First-principles data

r2SCAN+rVV10 gives Ba6 O15 Ti4 (Pmma) a volume of 13.9 Å³/atom.